First-principles data

[r2SCAN+rVV10//rev-vdW-DF2] SiHCl₂ adsorbed on the Si-terminated (111) face of CoSi₂ after preadsorption of 6.3 CH₂CHCH₂ species per nm², supercell area of 1.12 nm² (remark: the same calculation in rev-vdW-DF2 missed its lab check on clean surfaces; the surface itself rearranges; an adsorbed state may be short-lived; the search may have missed a lower arrangement of the layer): formation energy relative to HCl(g), SiH₄(g) and H₂(g) = -0.47 eV
[r2SCAN+rVV10//rev-vdW-DF2] ScCpCl adsorbed on Sc/Si-terminated ScSi(010) (axes c < a < b) (remark: the same calculation in rev-vdW-DF2 missed its lab check; the program warned about an electronic state): formation energy referenced to solid Sc and gas-phase CH₄, HCl and H₂ = 1.59 eV
[HSE06] hydrogen interstitial (H_i) in the vicinity of the interface between HfO₂/SiO₂ and Si₀.₇₅Ge₀.₂₅(001) coherently strained to silicon, 1.6 Å into the amorphous SiO2 from interface 1, the upper (001) face of Si0.75Ge0.25 against SiO2, bonded to 1 O at charge +1, bonded to 1 Si at charge -1, Fermi level at the VBM of Si0.75Ge0.25, against H2 molecules (remark: one site in one model; a lower state of another sort isn't counted; its depth differs with its charge; not checked against measurements): ΔH_f (q = +1) = 1.22 eV
[DD-PBE0] F_O defect in a-In-Ga-Zn-O with a cation ratio of In:Ga:Zn = 2:3:1, O position with first-shell In at 2.05, 2.08, 2.11 Å in the undefected host, E_F at the CB minimum, (1/2)F₂ and (1/2)O₂ as energy references (remark: a learned potential made the glass; not checked against measurements; one site in one model): charged-state formation energy (q = +1) = -0.93 eV
[r2SCAN] F on O's site in amorphous In-Ga-Zn oxide (In:Ga:Zn = 3:1:2), at an O site originally bonded to Ga at 1.80 Å, In at 2.07 Å, In at 2.24 Å, Fermi level at the conduction band minimum, against ½F2 and ½O2 (remark: a learned potential made the glass; not checked against measurements; one site in one model; in a larger cell the conduction band may take its electrons; the ion has left its site, so it's more like an interstitial near a neutral vacancy): charged-state formation energy (q = -1) = 0.36 eV
[optB88-vdW//rev-vdW-DF2] surface-bound CNH on (210)-oriented TiSi (silicon termination, axial lengths b < c < a) (remark: the same calculation in rev-vdW-DF2 missed its lab check): formation energy relative to CH₄(g), NH₃(g) and H₂(g) = 1.71 eV
[optB88-vdW//rev-vdW-DF2] Ni(CH3N(CH3)CH2C(CH3)O)(dmap) adsorbed on Al/Ni-terminated NiAl(110), dmap: 1-dimethylamino-2-propoxide (remark: the same calculation in rev-vdW-DF2 missed its lab check): E_f [Ni(s)/CH₄(g)/H₂O(g)/NH₃(g)/H₂(g) references] = 7.06 eV
[DD-PBE0] O-site F in amorphous Ga-Zn mixed oxide ([Ga]:[Zn] = 1:5), former O site (4 × Zn, originally 1.82, 2.05, 2.12, 2.18 Å), E_F at CB edge, vs. 1/2 F₂ and 1/2 O₂ (remark: a learned potential made the glass; not checked against measurements; one site in one model): charged-state formation energy (q = +1) = -0.24 eV, charged-state formation energy (q = -1) = -0.76 eV
[r2SCAN] one added water molecule (whole or as two hydroxyls) in amorphous In-Ga oxide (In:Ga = 1:1), at a site beside a void where it rests at charge 0 as two hydroxyls, with O bonded to Ga at 1.86 Å, In at 2.05 Å, and O bonded to In at 2.12 Å, In at 2.17 Å, Fermi level at the conduction band minimum, against water vapour (remark: a learned potential made the glass; not checked against measurements, and a related check on crystals missed; without dispersion; one site in one model; includes a lasting rearrangement of the glass): charged-state formation energy (q = 0) = -1.44 eV
[r2SCAN+rVV10//rev-vdW-DF2] Mo(PF₂)(PF₃)₃ adsorbate on Mo(110) (remark: the same calculation in rev-vdW-DF2 missed its lab check): formation energy referenced to solid Mo and gas-phase HF, PH₃ and H₂ = -10.86 eV
[RPBE//rev-vdW-DF2] CH₂CHCH adsorbate on Ir(211) (remark: the same calculation in rev-vdW-DF2 missed its lab check): ΔE_f [CH₄(g)/H₂(g) reference] = 2.57 eV
[r2SCAN] Cl_O defect in a-In-Ga-Zn-O with a cation ratio of In:Ga:Zn = 1:3:6, site-averaged, E_F at the CBM, relative to ½Cl₂ and ½O₂ (remark: a learned potential made the glass; not checked against measurements; some of its traps are shallow in r2SCAN, and may ionise in a larger cell): charged-state formation energy (q = -1) = 2.58 eV
[HSE06] Zn on Hf's site near the interface of amorphous HfO2 on amorphous InGaZn4O7, 1.0 Å into the amorphous HfO2 from interface 1, at a site bonded to 5 O, Fermi level at the VBM of amorphous InGaZn4O7, against hcp Zn and hcp Hf (remark: one site in one model; a hybrid's energy for a metal is a doubtful reference; not checked against measurements): ΔH_f (q = +2) = 5.64 eV, ΔH_f (q = +1) = 7.11 eV, ΔH_f (q = 0) = 8.31 eV, ΔH_f (q = -1) = 10.19 eV, ΔH_f (q = -2) = 11.64 eV
[r2SCAN] H interstitial near the amorphous HfO₂/amorphous InGa₃Zn₂O₈ interface, 6.0 Å from interface 2 in a-HfO₂, bonded to 1 O for q = +1 and to 2 Hf for q = -1, E_F at the VBM of a-InGa₃Zn₂O₈, relative to H₂ molecules (remark: one site in one model; not converged with the cell's size; not checked against measurements): ΔH_f (q = +1) = -2.33 eV
[DD-PBE0] self-trapped holes (a peroxide at charge +2) in amorphous Ga-Zn oxide (Ga:Zn = 1:2), on atoms within a few Å of an O site at the top of the valence band, originally bonded to Zn at 1.89 Å, Zn at 1.94 Å, Zn at 1.96 Å, Zn at 1.97 Å, Fermi level at the conduction band minimum, against the perfect film (remark: a learned potential made the glass; not checked against measurements, and a related check on crystals missed; one site in one model): charged-state formation energy (q = +2) = 5.96 eV
[RPBE//rev-vdW-DF2] Mo(NH)F₆* on the Mo/N-terminated β-Mo₂N(001) surface (remark: the same calculation in rev-vdW-DF2 missed its lab check; some starts fell apart, so it may be short-lived): formation energy referenced to solid Mo and gas-phase HF, NH₃ and H₂ = -3.14 eV